Crystal	Space group	System	Theory	Remark	Result
Ca2ScO3Cl	P4/nmm, No. 129	keeping the Sr2ScO3Cl lattice	r2SCAN meta-GGA	without LO-TO splitting	highest Γ-point phonon frequency 698 cm⁻¹
Sc2InGaN4	Cmmm, No. 65	(100) biaxial strain, ε = +2.4%	SCAN	-	computed min. direct gap 0.472 eV
Ti2NiAu	P4mm, No. 99	-	DFT (PBEsol)	-	min. optical phonon freq. at Γ (imag. as negative) 129.6 cm⁻¹
SrZn2Pd3	P6/mmm	-	SevenNet-l3i5 (machine-learned potential)	-	C44 36.35 GPa; highest Γ-point phonon frequency of the simulation cell 246.9 cm⁻¹; polycrystalline Poisson's ratio ν (Hill average) 0.332; polycrystalline longitudinal sound velocity 4.266 km/s; transverse wave speed cT in a polycrystalline solid 2.138 km/s; Debye temperature derived from elastic moduli 268.3 K
V5Ni	P2/m, No. 10	(001) biaxial strain, ε = +1.5%	PET-OMat-S (machine-learned potential)	-	min. optical phonon freq. at Γ (imag. as negative) 148.3 cm⁻¹
Na2Al2STeSe2	C2, No. 5	keeping the Ag2Al2STeSe2 lattice	r2SCAN meta-GGA	-	min. optical phonon freq. at Γ (imag. as negative) 40.48 cm⁻¹; relative permittivity εr (electronic contribution, averaged over directions) 4.462; mean long-wavelength refractive index 2.112
TaW2Mo	Pm	-	PET-OMAD-S (machine-learned potential)	-	min. optical phonon freq. at Γ (imag. as negative) 134.3 cm⁻¹
Ba3CdO4	Cmmm, No. 65	-	r2SCAN meta-GGA	-	theoretical density 6.268 g/cc; unit-cell edge length a 7.654 Å; b-axis lattice constant 10.32 Å; unit-cell parameter c 3.946 Å; average distance from the Cd site to its 6 nearest neighbors 2.643 Å